Compound, Space group, Case, Method, Remark, Result
breithauptite (nickel monoantimonide), "P63/mmc, #194", "(11-20) slab, 7.8 Å film", GGA-PBEsol, -, density of states within about 0.4 eV of the Fermi level 0.608 states/eV per atom
HfMoCo2Si2, Pmn21, -, r²SCAN, "doubtful: the average over energy may be far from the value at the Fermi level itself, and can even change the other way", density of states within about 0.4 eV of the Fermi level 0.547 states/eV per atom
NbMoCN, "P63mc, #186", "substitutional P on the C site, 1 in 8", GGA-PBEsol, -, density of states within about 0.4 eV of the Fermi level 0.294 states/eV per atom
TiTaSi4, "F222, #22", "substitutional Ga on the Si site (10-fold site), 1 in 24", GGA-PBEsol, -, density of states within about 0.4 eV of the Fermi level 0.264 states/eV per atom
CoPtPd4Ni2, "R3m, #160", -, r²SCAN, -, density of states within about 0.4 eV of the Fermi level 1.047 states/eV per atom; spin polarisation near the Fermi level -46.79 %; largest spin moment on one atom 2.198 μB
Ti2NbCN2, "P3m1, #156", "neutral Ti vacancy (next to 6 N), 24-atom cell", GGA-PBE, -, density of states within about 0.4 eV of the Fermi level 0.338 states/eV per atom
YFe3, "R-3m, #166", "substitutional Co on the Fe site (site 1 of 3), 11.1% Co", LDA, -, density of states within about 0.4 eV of the Fermi level 1.224 states/eV per atom; spin polarisation near the Fermi level -18.31 %; net spin moment of the cell 12.94 μB; largest spin moment on one atom 1.819 μB
NbSb2, C2/m, "W substituting for Nb, 25% W", r²SCAN, doubtful, density of states within about 0.4 eV of the Fermi level 0.310 states/eV per atom
Nb3Co8, "C2/m, #12", -, GGA-PBEsol, -, density of states within about 0.4 eV of the Fermi level 1.202 states/eV per atom; spin polarisation near the Fermi level -39.46 %; largest spin moment on one atom 0.882 μB
TiTaAl2, "C2/m, #12", -, optB88-vdW, -, density of states within about 0.4 eV of the Fermi level 0.588 states/eV per atom
ordered Ta0.5Nb0.5As0.5P0.5, "Imm2, #44", -, r2SCAN+rVV10, -, density of states within about 0.4 eV of the Fermi level 0.208 states/eV per atom
SiGe7, Cm, "neutral Ge interstitial, 32-atom cell", GGA-PBE, -, density of states within about 0.4 eV of the Fermi level 0.204 states/eV per atom